We ran SevenNet-l3i5 (machine-learned potential) on TaV3Mo2Os2 (Pn-3m) and found that its V/N is 14.8 Å³/atom. When a (100) slab of cobalt palladium arsenide (CoPdAs6) (C2/m) (8.4 Å film) is calculated with PBEsol, the E_surf is 0.91 J m⁻². We ran r2SCAN on the (100) surface of FrCuO (Cmcm) (15.2 Å film) and found that its theoretical E_gap is 0.80 eV. We ran MACE-MPA-0 (machine-learned potential) on a (100) slab of La2Pd2In intermetallic (P4/mbm) (7.8 Å film) and found that its E_surf is 0.96 J m⁻². When a (110) slab of Sr2PdAg intermetallic (Fm-3m) (7.9 Å film) is calculated with r2SCAN, the work function Φ is 2.63 eV. When an O dopant on a Br site in RbAgH2Br4 (I222) (1 in 16) is calculated with r2SCAN, the theoretical largest energy gap near the Fermi level is 2.889 eV and the theoretical electronic gap between occupied and empty levels is 0.553 eV. We ran r2SCAN on a neutral Zr vacancy (site 1 of 2) in Zr2TiMo3N6 (P312) (36-atom cell) and found that its average outward displacement of the defect's nearest neighbors is 0.047 Å and its greatest distance moved by any host atom is 0.230 Å. When a (100) slab of titanium tin carbide (Ti3SnC) (P4/mbm) (8.9 Å film) is calculated with LDA (remark: doubtful: it includes the strain energy of another functional's geometry), the E_surf is 2.33 J m⁻². When a neutral S vacancy (site 3 of 6) in Mo3VS6Se2 (P3m1) (36-atom cell) is calculated with HSE06+D3(BJ), the density of states within about 0.4 eV of the Fermi energy is 0.076 states/eV per atom, the spin polarisation of the electronic states near the Fermi level is 18.62 %, the total magnetization of the cell is 3.099 μB and the largest on-site spin moment is 1.124 μB. We ran r2SCAN on a neutral Sn-on-Rh antisite defect in Rh3Sn intermetallic (P63/mmc) (24-atom cell) and found that its average outward displacement of the defect's nearest neighbors is 0.032 Å and its greatest distance moved by any host atom is 0.149 Å. We ran LDA on a neutral La-on-Mg antisite defect (site 2 of 2) in Mg2La intermetallic (P63/mmc) (36-atom cell, La-rich) (remark: doubtful: it includes the strain energy of another functional's geometry) and found that its formation enthalpy is 0.07 eV. We ran PET-MAD-S 1.6 (machine-learned potential) on Ra2Sr4NiPdO10 (C2/m) and found that its polycrystalline shear modulus in the Voigt-Reuss-Hill approximation is 55.33 GPa, its Young's modulus (Voigt–Reuss–Hill average) is 138.8 GPa, its maximum zone-centre vibrational frequency of the computational cell is 566.8 cm⁻¹, its Poisson's ratio ν_H in the Hill approximation is 0.254, its v_L (polycrystal) is 4.942 km s⁻¹ and its isotropic aggregate V_S is 2.838 km s⁻¹. When the (11-20) surface of MgZn3S3Se (P3m1) (7.8 Å film) is calculated with HSE06, the ionization energy is 6.70 eV. We ran PBEsol+DMFT on Cu substituting for Ir in TiIrCoAl (F-43m) (1 in 8) and found that its max. long-lived d moment (PM state) is 0.813 μB and its maximum short-time (τ = 0) d-shell moment is 1.558 μB. We ran GW (G0W0 from r2SCAN) on Zr substituting for Hf in HfTi3Si2C6 (P3m1) (1 in 4) and found that its theoretical largest energy gap near the Fermi level is 1.153 eV and its theoretical electronic gap between occupied and empty levels is 1.153 eV. When an As dopant on a Si site (site 2 of 4) in titanium nickel silicide (TiNi3Si8) (C2/m) (1 in 24) is calculated with r2SCAN, the a is 6.470 Å, the lattice constant b is 3.737 Å, the unit-cell parameter c is 14.07 Å, the average distance from the dopant site to its 10 nearest neighbors is 2.628 Å and the volumetric strain based on volume per atom is 1.460 %. We ran PBEsol on the neutral Te self-interstitial in Ag2Te3Mo3O16 (C2) (24-atom cell) (remark: doubtful: differences from other cells or methods may come from unequal k-meshes, smearings or other settings) and found that its largest on-site spin moment is 0.785 μB. We ran PBEsol on SrSn2Se3 (Pmc21) and found that its bulk modulus K is 40 GPa. When a (11-20) slab of KMgSbCl6 (P312) (13.4 Å film) is calculated with HISS, the theoretical E_gap is 4.68 eV. When TiPt5 intermetallic (Cmmm) is calculated with PET-MAD-S 1.6 (machine-learned potential), the formation energy is -0.68 eV atom⁻¹. We ran HSE06 on a (10-10) slab of cesium auride oxide (P63/mmc) (13.4 Å film) and found that its theoretical direct band gap is 2.443 eV. When a (11-20) slab of lanthanum palladium silver germanide (La2PdAgGe2) (P-6m2) (6.6 Å film) is calculated with r2SCAN, the density of states within about 0.2 eV of the Fermi energy is 0.792 states/eV per atom. We ran EAM (force field) on Fe2Pt2Cu3Ni3 intermetallic (Pm) and found that its bulk modulus K is 150 GPa. When yttrium vanadium nitride (YVN2) (P63/mmc) is calculated with r2SCAN, the a is 3.098 Å and the unit-cell parameter c is 10.71 Å.